At the HSE06@PBE level, CdHgS2 [Pmn21] shows a calculated band gap E_g of 1.22 eV. According to GGA-PBEsol, the (10-10) surface of HfNi2Sb [P63/mmc] (10.8 Å film) has a calculated band gap E_g of 0.00 eV. According to GGA-PBEsol, Y2Re4Si2BC [C2/m] has a calculated band gap E_g of 0.00 eV. According to HSE06@PBE, the (110) facet of disodium acetylide [I41/acd] (9.6 Å film) has a calculated band gap E_g of 4.55 eV. According to HSE, a 2D slab of V2MoO8 has a calculated band gap E_g of 2.52 eV. At the r²SCAN level, elemental silicon [C2/m] shows a calculated band gap E_g of 0.43 eV. Experiment gives Si (phase not stated) a band gap of 1.12 eV (298 K, indirect, bulk). At the GGA-PBEsol level, InAlPSb [P3m1] (remark: doubtful: the gap is so narrow that the bands may be crossed or inverted) shows a calculated band gap E_g of 0.04 eV. At the LDA level, SnGeSSe [P21/m] shows a calculated band gap E_g of 0.58 eV. At the HSE06@PBE level, lanthanum yttriate [P3m1] shows a calculated band gap E_g of 5.92 eV. According to GGA-PBE, the (001) facet of Ni2CuSn [Cmcm] (6.5 Å film) has a calculated band gap E_g of 0.00 eV. At the PBE0 level, CuPt-ordered InGaAs2 [R3m] shows a calculated band gap E_g of 1.19 eV. Measurements on Ga0.5In0.5As (alloy) find a band gap of 0.8 eV (polycrystal, 100 K, direct, n = 5e16 to 2.5e18 cm-3, photoconductivity). At the HSE06@PBE level, Zn2Cl3Br [P3m1] shows a calculated band gap E_g of 4.43 eV.